Computed values

1. PbBrCl (space group R-3m, rhombohedral): HSE06 calculated bandgap energy 3.5 eV
2. AgZn2GaSe4 (space group I-42m, tetragonal): GW (G₀W₀@r²SCAN) calculated bandgap energy 2.0 eV
3. YRhZn4 (space group F-43m, cubic): r²SCAN electron band mass 0.75 m_0
4. Sr2AgAu4Al3 (space group P-4m2, tetragonal): r²SCAN bulk modulus B0 78 GPa